Simulation summary

| compound | system | theory | Rh-C distance in the transition state (breaking bond) [Å] | magnitude of the transition state's imaginary frequency (rigid slab) [cm-1] | net Bader charge on the adsorbate in the transition state [e] | zero-point correction to the forward barrier [eV] |
|---|---|---|---|---|---|---|
| reaction Rh(EtCp)(CO)2* → Rh(EtCp)(CO)* + CO* on Rh(111) precovered with 10.2 O per nm² | periodic surface cell of 1.57 square nanometres | rev-vdW-DF2 | 3.04 | 41 | 0.44 | 0.00 |